First-principles data

Calculations on substitutional W on the Fe site (W_Fe) (site 5 of 7) in Fe₁₁Co₂Pt₂Ni [#25] (sublattice concentration 1/22) with DFT-r2SCAN yield a lattice parameter a of 4.139 angstrom, a b lattice parameter of 5.806 angstrom, a c lattice constant of 8.276 angstrom, a doped-site bond distance d_avg, averaged over the 14 nearest neighbours of 2.717 angstrom and a lattice volume change on a per-atom basis of 0.993 %. With DFT-r2SCAN, we obtain for In₂Ga₂S₃Se₃ [#146] a lattice parameter a of 6.558 angstrom and a c lattice constant of 17.66 angstrom. With DFT-r2SCAN, we obtain for Sr₂Pt₄Ga₃Sn [#115] a lattice parameter a of 4.495 angstrom and a c lattice constant of 10.20 angstrom. Calculations on substitutional Ge on the Al site (Ge_Al) in Fr₂TlAlF₆ [#225] (25% Ge-doped) with DFT-r2SCAN yield a lattice parameter a of 9.202 angstrom, a doped-site bond distance d_avg, averaged over the 6 nearest neighbours of 1.964 angstrom and a lattice volume change on a per-atom basis of 2.251 %.